DFT results

A surface Ir atom (bonded to 9 Ir, and to N of the adsorbate; 0.2 Å above the adsorbate-free surface's top heavy atom; one of 2 alike) beside intact adsorbed HfCp(NMe2)3 on uncovered (111) face of iridium (adsorption density 0.98 nm⁻²) was studied in RPBE ΔSCF on r2SCAN+rVV10 geometries (remark: its lab check passed, but had no case like this; partly dissociated, with a bond stretched by over 18%), where its binding energy of the Ir 4f7/2 photoemission line (zero at the Fermi level, calibrated using one measured line) equals 60.67 eV and its Ir 4f7/2 relative binding energy (substrate line set to zero) equals -0.14 eV.